CrSiO₅ (Cmc2₁) | HSE06 | computed band gap: 4.19 eV